DFT results

GdInO3 (gadolinium indate) (P63cm), substitutional Pb impurity at the In site, 1 out of 6 by SCAN+rVV10 => total spin moment ms of the cell 41 μB, maximum local spin moment 6.833 μB
ZnSiO3 (zinc metasilicate) (Ibam), substitutional Mo impurity at the Si site, 1 out of 8 by MS-PBEl => total spin moment ms of the cell 2.001 μB, maximum local spin moment 1.537 μB
CuCs3F6 (P-1), neutral F vacancy (site 3 of 3), 30-atom supercell by DFT (PBEsol) => total spin moment ms of the cell 5 μB, maximum local spin moment 1.090 μB
ordered Ga0.5Al0.5P0.75As0.25 (P3m1), neutral Al vacancy (next to 4 P), 32-atom supercell by r²SCAN+D3(BJ) (remark: doubtful: the moment doesn't fit the electron count, so bands are partly filled on this k-mesh) => total spin moment ms of the cell 1.222 μB, maximum local spin moment 0.396 μB
Mn2InBiO6 (R3), substitutional Mg impurity at the Mn site (site 1 of 2), 1 out of 8 by DFT-LDA => total spin moment ms of the cell 27 μB, maximum local spin moment 4.224 μB
alpha-tellurium(IV) oxide, substitutional Mo impurity at the Te site, 25% Mo doping by mBJ => total spin moment ms of the cell 2 μB, maximum local spin moment 1.691 μB
ordered Hf0.8Ti0.2S2 (P-3m1), neutral S vacancy (site 2 of 5), 45-atom supercell by DFT-LDA => total spin moment ms of the cell 1.9 μB, maximum local spin moment 0.449 μB
Na3TaS4 (sodium tetrathiotantalate) (I-42m), substitutional Mg impurity at the Na site (site 1 of 2), 1 out of 15 by r²SCAN+D3(BJ)-ATM => total spin moment ms of the cell 0.999 μB, maximum local spin moment 0.131 μB